DFT results

Q: What does rev-vdW-DF2 give for dissociation of adsorbed SiHBr$_{3}$ into SiHBr$_{2}$* and Br* on Si-terminated TaSi$_{2}$(10$\bar{1}$2) (remark: not checked against measurements)?
A: The reaction energy E$_{rxn}$, non-interacting separate adsorbates is -1.19 eV.